| crystal | symmetry | system | functional | remark | E_surf [J m-2] | experiment |
|---|---|---|---|---|---|---|
| InGaSb2 | P3m1 | (11-20) surface, 8.9 Å film | PBE | doubtful: it includes the strain energy of another functional's geometry | 0.33 | - |
| tetragonal CoNiSi4 | P4/mmm, No. 123 | (101) surface plane, 12.4 Å film | PBE | - | 1.31 | - |
| tetragonal MgZnO2 | P4/mmm, No. 123 | (110) surface plane, 8.5 Å film | PET-OMAD-S (machine-learned potential) | - | 0.81 | - |
| tetragonal Nb3B2 | P4/mbm, No. 127 | (100) surface plane, 12.3 Å film | PBE | doubtful: it includes the strain energy of another functional's geometry | 3.28 | - |
| rhombohedral GaAlSbBi | R3m, No. 160 | (11-20) surface plane, 6.7 Å film | PBE | - | 0.42 | - |
| tetragonal AlIn | P4/mmm, No. 123 | (101) surface plane, 5.1 Å film | PET-OMat-S (machine-learned potential) | - | 0.35 | - |
| GaAl2As3 | Immm | (001) surface, 16.8 Å film | PBEsol | - | 0.88 | - |
| TaNbAsP | Imm2 | (100) surface, 8.4 Å film | PBE | doubtful: it includes the strain energy of another functional's geometry | 2.42 | - |
| rhombohedral NiFe | R-3m, No. 166 | (10-10) surface plane, 5.7 Å film | EAM (force field) | - | 1.83 | - |
| orthorhombic ScInN2 | Pmmn, No. 59 | (010) surface plane, 4.6 Å film | rev-vdW-DF2 | doubtful: it includes the strain energy of another functional's geometry | 1.10 | - |
| TiSiGe | F222 | (110) surface, 4.2 Å film | PBEsol | - | 1.94 | - |
| Na6ZnGe2 | C2/m | (010) surface, 5.2 Å film | vdW-DF | doubtful: it includes the strain energy of another functional's geometry | 0.42 | - |
| TaS | P-6m2 | (11-20) surface, 9.8 Å film | PBE | - | 1.09 | - |
| FeNiB2 | Amm2 | (010) surface, 8.6 Å film | PBEsol | - | 3.30 | - |
| hexagonal AgCd | P-6m2, No. 187 | (11-20) surface plane, 10.5 Å film | PET-MAD-S 1.6 (machine-learned potential) | - | 0.84 | - |
| rock-salt PbSe | Fm-3m | (001) surface, 15.4 Å film | r2SCAN | - | 0.24 | - |
| rhombohedral HfZrC2 | R-3m, No. 166 | (11-20) surface plane, 5.0 Å film | PET-MAD-S 1.6 (machine-learned potential) | - | 3.71 | - |
| zinc-blende aluminum nitride | - | (110) surface plane, 7.8 Å film | PBE | - | 2.22 | - |
| orthorhombic Pb2SnSe3 | Immm, No. 71 | (100) surface plane, 4.3 Å film | r²SCAN+rVV10 | doubtful: it includes the strain energy of another functional's geometry | 0.32 | - |
| orthorhombic perovskite SRO | - | (100) surface plane, 11.0 Å film | PBE | doubtful: it includes the strain energy of another functional's geometry | 1.08 | - |
| α-titanium | P63/mmc, No. 194 | (0001) surface plane, 13.8 Å film | PW91 | doubtful: it includes the strain energy of another functional's geometry | 2.10 | Ti (P63/mmc): mean surface energy = 1.7 J/m² |
| alpha-TiPt | - | (100) surface plane, 11.4 Å film | MEAM (force field) | - | 2.52 | - |
| trigonal HfTi2C3 | P-3m1, No. 164 | (10-10) surface plane, 10.9 Å film | PBE | - | 3.96 | - |
| tetragonal LaIrP | I41md, No. 109 | (110) surface plane, 7.3 Å film | r2SCAN | - | 1.15 | - |
| L12 TaCo3 | Pm-3m, No. 221 | (111) surface plane, 8.3 Å film | PBE | doubtful: it includes the strain energy of another functional's geometry | 2.79 | - |
| tetragonal PtNi2 | I4/mmm, No. 139 | (110) surface plane, 7.5 Å film | PBEsol | - | 2.41 | - |
| beta-cristobalite silica | I-42d, No. 122 | (110) surface plane, 5.3 Å film | PBE | doubtful: it includes the strain energy of another functional's geometry | 1.26 | SiO2 (phase not stated): mean surface energy = 0.307 J/m² (silica) |
| antifluorite potassium sulfide | - | (111) surface plane, 16.6 Å film | PBEsol | doubtful: it includes the strain energy of another functional's geometry | 0.17 | - |
| monoclinic FeCoB2 | P21/m, No. 11 | (010) surface plane, 9.0 Å film | PET-OMat-S (machine-learned potential) | - | 3.03 | - |
| orthorhombic HfPtSi2 | Pmc21, No. 26 | (010) surface plane, 13.6 Å film | PBE | doubtful: it includes the strain energy of another functional's geometry | 2.40 | - |
| rutile GeO2 | P42/mnm | (100) surface, 6.6 Å film | r2SCAN | - | 1.22 | - |
| CaH2 | Fm-3m | (110) surface, 17.1 Å film | r2SCAN | doubtful: it includes the strain energy of another functional's geometry | 0.65 | - |